Computed values

VMoRu [P4/nmm], (100) surface plane, thickness t = 12.1 Å by MACE-MPA-0 (machine-learned potential) => E_surf 2.8 J/m2
Ni₇In₃ [C2/m], (100) surface plane, thickness t = 6.5 Å by HSE06 (remark: doubtful: it includes the strain energy of another functional's geometry) => E_surf 1.5 J/m2
ordered W₀.₁Mo₀.₉ [P4/mmm], (110) surface plane, thickness t = 6.6 Å by r²SCAN+SOC (remark: doubtful: it includes the strain energy of another functional's geometry) => E_surf 3.1 J/m2
Co₄NiCu [P3m1], (112̄0) surface plane, thickness t = 7.4 Å by r2SCAN => E_surf 2.4 J/m2